First-principles data

- gaseous WSCl2, name: dichlorosulfidotungsten: binary-encounter-Bethe (BEB) theory on G0W0 levels//ωB97X-D3(BJ) (remark: not checked against measurements; a ground state's spin is unsure) peak total electron-impact ionization cross section 15.8 Å², electron energy at the peak of the ionization cross section 66 eV
- α-cristobalite SiO2(101) with 4.9 single silanols per nm², reaction O-SiHMe(OEt)* + H2O → O-SiHMe(OH)* + EtOH (co-reactant's ligand exchange; following O-H* + SiHMe(OEt)2 → O-SiHMe(OEt)* + EtOH; the grafted Si is bonded to one O of the surface), 1.63 nm² cell: r2SCAN+rVV10 zero-point correction to the activation barrier (from the adsorbed state) -0.08 eV, zero-point correction to the transition-state energy (relative to the separated reactants) 0.04 eV, zero-point correction to the adsorption energy before reaction 0.12 eV, zero-point correction to the reaction energy (from the separated reactants to the separated products) 0.10 eV
- β-gallium oxide (C2/m, #12), Ti replacing Ga adjacent to a vacant Ga site (Ti<sub>Ga</sub>–Va<sub>Ga</sub>), most stable geometry for each charge state: DD-r2SCAN (remark: not checked against measurements) lowest principal value of the elastic dipole (positive if it expands the crystal) (charge -2, Fermi level at the valence band top) -7.4 eV, middle principal value of the elastic dipole (positive if it expands the crystal) (charge -2, Fermi level at the valence band top) 4.6 eV, highest principal value of the elastic dipole (positive if it expands the crystal) (charge -2, Fermi level at the valence band top) 10.2 eV
- the reaction Al(N(CH3)2)2(iPr-amd)* → Al(N(CH3)2)(iPr-amd)* + N(CH3)2* on Al/Cu-terminated η2-CuAl(001) (axes b < c < a), iPr-amd: N,N'-diisopropylacetamidinate: harmonic transition-state theory on r2SCAN+rVV10//rev-vdW-DF2 (remark: the same calculation in rev-vdW-DF2 missed its lab check on barriers) log10 of the forward rate constant in s⁻¹ (200 °C) 7.7, log10 of the forward rate constant in s⁻¹ (300 °C) 8.6, log10 of the forward rate constant in s⁻¹ (400 °C) 9.2, log10 of the backward rate constant in s⁻¹ (300 °C, per site at unit coverages) 7.9, log10 of the reaction probability per collision from the gas (300 °C) 0.0
- Cu(iPr-amd) adsorbed on Al/Cu-terminated θ-CuAl2(101), iPr-amd: N,N'-diisopropylacetamidinate: rev-vdW-DF2 zero-point energy change on adsorption 0.08 eV, net Bader charge on the adsorbate -1.42 e, work function change on adsorption (one adsorbate per 1.88 nm²) -0.77 eV, highest harmonic wavenumber of the adsorbate 3072 cm-1
- wurtzite-phase AlN in which 25% of the cations are replaced by magnesium and 25% by zirconium, with every second basal cation layer left undoped, Al<sub>24</sub>Mg<sub>12</sub>Zr<sub>12</sub>N<sub>48</sub> supercell, zero stress: PBEsol (remark: the same calculation in r2SCAN+rVV10 missed its lab check) optical permittivity perpendicular to c 5.94, optical permittivity along c 6.17
- EtCOOH adsorbed on bare monoclinic ZrO2(-111), associative (non-dissociative) adsorption at 0.75 nm⁻²: RPBE-D3//r2SCAN+rVV10 (remark: at best metastable, as a reacted form is lower in r2SCAN+rVV10; a bond of the surface opens) adsorption energy (negative if bound) -1.20 eV
- Cd adatom on a free-standing 1T-SnS<sub>2</sub> monolayer with a nearest-neighbour S divacancy across the layer, one vacancy in the top and one in the bottom face, adsorption configuration, supercell of 46 atoms excluding the adatom: r2SCAN+rVV10 highest filled level relative to the vacuum (on the atom's side) -5.78 eV, lowest empty level relative to the vacuum (on the atom's side) -4.84 eV
- the Ti adatom on Si/Ti-terminated C54 TiSi2(100), ideal cut, with a the shortest axis and c the longest: RPBE (remark: the same calculation in r2SCAN missed its lab check on pure metals' adatoms; a lower path may exist; may depend on the cell's size; may not be converged with the cell's size; uses lower magnetic states in which it wasn't relaxed; this ideal face wouldn't be stable in equilibrium; the path runs obliquely to this direction) migration barrier (along [0-11]) 2.01 eV, migration barrier counted from the lowest metastable state on its path (along [0-11]) 0.81 eV
- Co(CH<sub>2</sub>CHCH<sub>2</sub>)(CO)<sub>3</sub>* → Co(CO)<sub>3</sub>* + CH<sub>2</sub>CHCH<sub>2</sub>* on I-precovered (5.1 nm⁻²) Co/Si-terminated CoSi(100), in-plane cell area 1.56 nm²: optB88-vdW//rev-vdW-DF2 (remark: the same calculation in rev-vdW-DF2 missed its lab check on clean surfaces' barriers) activation barrier from the adsorbed reactant 0.73 eV
- the reaction NiCl2* → NiCl* + Cl* on Al/Ni-terminated NiAl(110) precovered with 7.5 CH3 per nm², 0.94 nm² cell: RPBE//rev-vdW-DF2 (remark: the layer rearranges into a higher form than its reference, and a lower one may exist; the layer has a lower arrangement that the search missed; the saddle has no imaginary mode on a rigid slab; the barrier may be too low, as DFT didn't follow the whole path) activation barrier from the adsorbed reactant 0.38 eV
- sphalerite (zinc sulfide), In replacing Zn (In<sub>Zn</sub>): DD-RSH-CAM (remark: a lower state may be missing; a charge may not be stable; this method missed its lab check on levels) emission width at 300 K (hole capture at charge 0) 0.55 eV